## Zr$_{2}$RuOsFe$_{2}$Sn$_{2}$ in P$\bar{4}$2m, tetragonal
HSE06 results
theoretical band gap: 1.17 eV

## Y$_{5}$InGa$_{2}$ in Fmmm, orthorhombic
r2SCAN results
density of states within about 0.4 eV of the Fermi level: 0.833 states/eV per atom

## Ti$_{3}$AsSe$_{3}$ (11$\bar{2}$0) in P6$_{3}$/m, hexagonal, 9.8 Å thick film
PBEsol results
surface energy: 1.12 J/m2

## GeSiO$_{4}$ in Pmmm, orthorhombic, point defect S$_\text{O}$ (next to 3 Ge), substitution level 1/32
HSE06 results
theoretical widest gap near the Fermi level: 4.123 eV
theoretical gap between filled and empty levels: 4.123 eV

## Nb$_{4}$InGaB$_{2}$ in P$\bar{6}$m2, hexagonal, point defect Ge$_\text{Ga}$, substitution level 1/4
PET-OMat-S (machine-learned potential) results
substitution energy: -0.45 eV

## Ca$_{3}$HfZr$_{2}$N$_{6}$ (100) in C2/m, monoclinic, 14.1 Å thick film
PET-OMat-S (machine-learned potential) results
surface energy: 0.92 J/m2

## τ4-FeAl$_{3}$Si$_{2}$ in Pbcn, orthorhombic, point defect Zn$_\text{Fe}$, 12.5% Zn doping
HSE06 results
density of states within about 0.4 eV of the Fermi level: 0.196 states/eV per atom

## SrPt$_{2}$ZnGe (100) in I$\bar{4}$m2, tetragonal, 6.5 Å thick film
r2SCAN results
work function: 3.91 eV

## Sr4CdInSi2 in Pmm2
MS-B86bl results
theoretical band gap: 0.00 eV

## HfPtSi$_{2}$ (010) in Pmn2$_{1}$, orthorhombic, 5.7 Å thick film
r²SCAN+rVV10 results
remark: doubtful
work function: 4.66 eV

## ScGeO, (100)-cut slab, ~7 Å thick, indexed on the ordered crystal's axes, outermost Sc replaced by Bi
PBEsol results
mean distance to the nearest neighbour: 2.106 Å
height between the outermost atoms: 6.292 Å
distance from a replaced site to the nearest atom of the rest of the film: 2.238 Å

## CaRhIn$_{4}$ in Pmma, orthorhombic
r2SCAN results
density of states within about 0.4 eV of the Fermi level: 0.256 states/eV per atom

## fcc Pd (111), 13.4 Å thick film
r2SCAN results
mean distance to the nearest neighbour: 2.760 Å
distance between the film's outermost nuclei: 11.28 Å
shortest distance between two atoms: 2.757 Å

## FeCoNi$_{2}$ in P$\bar{3}$m1, trigonal
HISS results
remark: doubtful: the run may have ended in a false, metastable or unconverged electronic or spin state
largest spin moment on one atom: 3.187 μB

## Mg4Ag3Sn in R-3m, neutral Ag-on-Mg antisite (next to 7 Ag, 6 Mg and 1 Sn), 32-atom cell, from the pure elements
HSE06 results
remark: doubtful: it includes the strain energy of another functional's geometry
formation energy: 0.30 eV

## SrGe2As2, neutral Sr vacancy in a sheet, 35-atom cell
r2SCAN results
height between the outermost atoms: 6.771 Å
mean outward shift of the defect site's first shell of neighbours: -0.031 Å
largest shift of a host atom: 0.115 Å

## Cs$_{2}$HOCl in P2$_{1}$/m, monoclinic
WC results
volume: 27.3 Å³/atom

## BaMgO$_{2}$ (100) in P4/nmm, tetragonal, 5.9 Å thick film
r2SCAN results
ionization energy: 4.08 eV

## CuAgIn$_{2}$Sb$_{2}$S$_{8}$ in Imm2, orthorhombic
PET-OMat-S (machine-learned potential) results
transverse speed of sound in a polycrystal: 2.070 km/s
elastic Debye temperature: 244.6 K

## CdZn$_{3}$S$_{2}$Se$_{2}$ in P$\bar{4}$m2, tetragonal, neutral point defect Cd$_\text{i}$, 32-atom cell, chemical potentials of the pure elements
PBEsol+D3 results
remark: doubtful: it includes the strain energy of another functional's geometry
formation energy: 3.06 eV

## Ba2AgIn7 in P-4m2, neutral In vacancy (site 1 of 5), 30-atom cell
HSE06 results
density of states within about 0.4 eV of the Fermi level: 0.369 states/eV per atom

## Cd2Hg2Zn4Se7S in Pm
PBEsol results
energy of mixing from CdHgZn2S4 and CdHgZn2Se4 in the R3m structure: -4.030 meV/atom

## RuRh$_{3}$, (100)-cut slab, t ≈ 8 Å, outermost Ru atoms replaced with Fe
r2SCAN results
net magnetic moment: 0.50 μB/atom

## K$_{4}$H$_{4}$Se$_{2}$Mo$_{5}$O$_{23}$ in C2, monoclinic, point defect N$_\text{O}$ (site 1 of 24), substitution level 1/46
DD-PBE0 results
theoretical widest gap near the Fermi level: 5.360 eV
theoretical gap between filled and empty levels: 5.360 eV
net spin moment of the cell: 1 μB
largest spin moment on one atom: 0.323 μB